DFT results

We ran HSE06+D3 on Bi4As2Se3 in P-3m1 and found that its unit-cell edge length a is 4.156 Å, its c-axis lattice parameter is 16.75 Å, its density is 8.104 g/cc, its nearest-neighbor distance averaged over all atoms is 2.877 Å, its d_min(Se–first shell) is 2.837 Å and its longest Se bond length in the first coordination shell is 3.074 Å.
When monoclinic C20H12I2N4O4 in #9 is calculated with rVV10 (remark: without LO-TO splitting), the highest-frequency Γ mode without LO–TO splitting is 3151 cm⁻¹.
We ran PBE0 on Sn2Pb2SSe3 in P3m1 (at 3 GPa) and found that its theoretical band gap is 1.64 eV.
We ran rVV10 on C6H18AlCl3N2 in Pnma (+2% uniaxial strain along [100], other dimensions held) and found that its average electron effective mass is 1.26 m₀.
We ran DFT (PBEsol) on tetragonal lead tin selenide (PbSnSe3) in #127 and found that its V/N is 27.6 Å3/atom.
We ran r2SCAN+SOC on orthorhombic Nb2VNi intermetallic in #40 (+1.6% uniaxial strain along [010], other dimensions held) and found that its theoretical band gap is 0.00 eV.
We ran BEEF-vdW on UNi5 in F-43m (+4.5% biaxial strain in the (111) plane) and found that its V/N is 13.8 Å3/atom.
When orthorhombic Mg3HfTi2Ag6 intermetallic in #65 is calculated with hybrid DFT (HSE06), the total magnetic moment per atom is 0.31 μ_B/atom.
When tetragonal strontium tungsten tin oxide (Sr4WSnO8) in #123 (+1.5% uniaxial strain along [100]) is calculated with EV93, the DOS within ~0.4 eV of EF is 0.202 states/eV per atom.
We ran DFT (r2SCAN) on tetragonal Mg3RuAu2 intermetallic in #123 and found that its density is 9.549 g/cc, its nearest-neighbor distance averaged over all atoms is 2.761 Å, its unit-cell edge length a is 3.308 Å, its c-axis lattice parameter is 9.024 Å and its mean distance between the ruthenium site and the 8 closest atoms is 2.718 Å.
We ran PET-OMat-S (machine-learned potential) on orthorhombic Nb2Ru5Co intermetallic in #47 and found that its V/N is 14.4 Å3/atom.
We ran DFT (PBEsol) on orthorhombic BaCd2Pd intermetallic in #63 and found that its ΔEf is -0.46 eV atom⁻¹.
When W2Ru7Ir in P3m1 is calculated with hybrid DFT (HSE06), the ΔEf is 0.02 eV atom⁻¹.
When orthorhombic ruthenium platinum nickel silicide (RuPtNi4Si6) in #25 is calculated with DFT (r2SCAN), the V/N is 12.2 Å3/atom.
When rhombohedral manganese iron fluoride (MnFeF6) in #148 is calculated with DFT (r2SCAN) (remark: not the ground state), the V/N is 14.2 Å3/atom.
We ran hybrid DFT (HSE06) on Sc2Al3InN6 in P1 and found that its theoretical band gap is 4.14 eV.
When cubic beryllium copper sulfide (BeCu3S4) in #215 is calculated with DFT (PBEsol), the ΔEf is -0.43 eV atom⁻¹.
When FeSi2 in Fm-3m is calculated with optB88-vdW, the DOS within ~0.2 eV of EF is 0.870 states/eV per atom and the mean magnitude of the group velocity on the Fermi surface is 4.098 10⁵ m/s.
We ran MACE-MPA-0 (machine-learned potential) on tetragonal Cu4Zn3 intermetallic in #139 and found that its V/N is 13.0 Å3/atom.
We ran HSE03 on tetragonal Co2Ag2Cu intermetallic in #107 and found that its total magnetic moment per atom is 0.79 μ_B/atom.
When trigonal zirconium titanium arsenide (Zr3TiAs4) in #156 (at 2.5 GPa) is calculated with hybrid DFT (HSE06), the DOS within ~0.2 eV of EF is 0.256 states/eV per atom.
We ran DFT (r2SCAN) on orthorhombic Ru3NiAl4 intermetallic in #65 and found that its V/N is 12.9 Å3/atom.
We ran rev-vdW-DF2 on monoclinic Ti2SSe3 in #6 and found that its DOS within ~0.2 eV of EF is 0.279 states/eV per atom.
We ran SG4 on beta-cristobalite SiO2 in I-42d (+2.25% shear strain between [100] and [001]) and found that its average electron effective mass is 0.56 m₀. In experiments on SiO2 (amorphous), the electron mass is 0.5 m_e (film, tunnelling effective mass, thermally grown thin oxide, Fowler-Nordheim tunnelling).
When 3R graphite (C) (+2% uniaxial strain along [0001]) is calculated with DFT (r2SCAN), the theoretical band gap is 0.00 eV. Measurements on unstrained C (diamond II, Fd-3m) find a band gap of 5.47 eV.
We ran MACE-MPA-0 (machine-learned potential) on tetragonal aluminum ruthenium nickel carbide (AlRuNi2C) in #123 and found that its ΔEf is -0.17 eV atom⁻¹.
When tetragonal cesium copper bromide (CsCuBr3) in #139 is calculated with hybrid DFT (HSE06), the theoretical minimum vertical band gap is 0.738 eV.
We ran hybrid DFT (HSE06) on monoclinic NbMoCu2Al4 intermetallic in #5 and found that its DOS within ~0.4 eV of EF is 0.389 states/eV per atom.
When GeP4S7 in P-3m1 is calculated with r2SCAN+rVV10, the average electron effective mass is 0.34 m₀.
When orthorhombic Ta5Mo intermetallic in #65 (at 16 GPa) is calculated with DFT (r2SCAN), the V/N is 16.5 Å3/atom.
We ran WC on cubic cesium hydride (CsH) in #221 (+3% biaxial strain in the (111) plane) (remark: doubtful) and found that its average electron effective mass is 0.40 m₀.
We ran DFT (PBEsol) on cubic IrRhZnGa intermetallic in #216 and found that its bulk modulus K is 230 GPa.